Calculated properties

r²SCAN+U gives the lanthanum nickel cobalt oxide La2NiCoO6 in #14 an electron density of states mass of 1.0 m_e, an effective density of conduction states at 300 K of 2.6e+19 per cm³, a distance to the next conduction band of its spin of 0.00 eV, a distance to the conduction bottom of the other spin of 0.99 eV, a hole mass of 0.70 m_e and a hole density of states mass of 1.1 m_e.
r²SCAN+U gives Sr3Ti2NbO9 in P-3m1 a unscreened plasma energy of free electrons of 2.95 eV, a lowest plasmon of 1.37 eV, a width of clear window above plasmon of 2.69 eV, a sunlight absorbed by an opaque piece of 70 %, a daylight through a 10 nm film of 97 % and a width of hyperbolic range of 0.00 eV.
DFT-HSE06 predicts that Nb3TeI7 in P3m1 has a theoretical band gap of 1.2 eV.
DFT-r2SCAN predicts that Y2BiTeO8 in #65 has a theoretical band gap with spin-orbit coupling of 0.00 eV.
r²SCAN+rVV10 gives Na3Y2ScSe6 in C2/m a mean electron mass of 0.62 m_e.
DFT-r2SCAN predicts that MgMnRh4Ga2 in P4/mmm has a mean Bader charge (Mg) of 1.61 e, a mean Bader charge (Mn) of 0.88 e, a mean Bader charge (Rh) of -0.87 e and a mean Bader charge (Ga) of 0.49 e.
DFT-r2SCAN predicts that MnPt2O6 in P-31m has a mean Bader charge (Mn) of 1.97 e, a mean Bader charge (Pt) of 1.70 e and a mean Bader charge (O) of -0.90 e.
DFT-r2SCAN predicts that the Ta-Mo compound Ta3Mo in #11 has an elastic constant (C11) of 337 GPa, an elastic constant (C12) of 152 GPa, an elastic constant (C13) of 169 GPa, an elastic constant (C22) of 307 GPa, an elastic constant (C23) of 187 GPa and an elastic constant (C33) of 292 GPa.